Calculated properties

low-density a-InGaZnO4 model with ρ = 5.53 g·cm⁻³, O atom (of those within 4 Å) whose 1s level changes most at an O vacancy (charge +2); LAK on r2SCAN geometries (remark: such values missed their lab check; a learned potential made the glass; some sites include a lasting rearrangement of the glass); size of the quadrupole coupling C_Q of ¹⁷O (mean over the 4 sites where it's bonded to 1 In, 1 Ga and 1 Zn): 4.41 MHz; size of the quadrupole coupling C_Q of ¹⁷O (mean over the 4 sites where it's bonded to 1 In, 1 Ga and 2 Zn): 3.06 MHz